DFT results

ordered In₀.₁₂₅Al₀.₈₇₅N (Cm, No. 8), Na incorporated on the Al sublattice, ordered alloy, 2a site coordinated by 4 N at an average distance of 1.91 Å, Δμ_Na = -0.84 eV and Δμ_Al = -3.06 eV relative to the elemental phases by r2SCAN with HSE06 band edges + a polaron self-interaction correction (remark: not converged with the cell's size; not checked against measurements) => formation energy with Fermi level at valence band top (charge -1) 5.93 eV
interstitial O in amorphous InGaZnO4 (cooled at 270 K/ps), at a site where it rests at charge 0 as a peroxide ion, with O bonded to Ga at 1.84 Å, Zn at 2.01 Å, and O bonded to In at 2.13 Å, Fermi level at the conduction band minimum, against ½O2 by DD-PBE0 (remark: a learned potential made the glass; not checked against measurements, and a related check on crystals missed; a single hole may be bound too weakly; one site in one model; a lower form of another sort isn't counted) => formation energy (charge -1) -0.07 eV
Rh (Fm-3m), free-standing 2.29 nm thick (110) film, 17 atomic layers by PBEsol on rescaled r2SCAN geometries (remark: functionals differ widely on its moments) => largest atomic magnetic moment 0.00 μB
beta-Ga₂O₃, pair made of Mg incorporated on the Ga sublattice and an O vacancy, q = -1, sites: O (3 Ga at 1.84–1.94 Å) and Ga (6 O at 1.94–2.07 Å) by r²SCAN (remark: the vacancy's electrons may be shared out unevenly) => Bader charge of O (mean over 2 atoms 3.7 Å from the defect's centre) -1.30 e, Bader charge of O (mean over 2 atoms 3.8 Å from the defect's centre) -1.31 e